Computed values

Calculations on MoO2F2(a) → MoOF2(a) + O(a) on the Mo(111) facet with harmonic transition-state theory on RPBE//rev-vdW-DF2 yield a log10 of the forward rate constant in s⁻¹ at 200 °C of 6.8, a log10 of the forward rate constant in s⁻¹ at 300 °C of 8.0, a log10 of the forward rate constant in s⁻¹ at 400 °C of 8.8, a log10 of the site-normalized backward rate constant in s⁻¹ at unit coverages, 300 °C of 7.5 and a log10 of the probability of reaction per surface impingement from the gas at 300 °C of 0.0.
Calculations on the reaction Ru(EtCp)2* → Ru(cyclo[C(CHCH3)CHCHCHCH])(EtCp)* + H* on Ru(0001) precovered with 7.5 O per nm² (surface cell area 1.59 nm²) with harmonic transition-state theory on optB88-vdW//rev-vdW-DF2 (remark: the same calculation in rev-vdW-DF2 missed its lab check on clean surfaces' barriers; the barrier may be too high, as the path starts above the reactants' lowest state; may be too fast, as any rise to the separated fragments isn't counted) yield a log10 of the forward rate constant in s⁻¹ at 200 °C of 4.6, a log10 of the forward rate constant in s⁻¹ at 300 °C of 6.1 and a log10 of the forward rate constant in s⁻¹ at 400 °C of 7.1.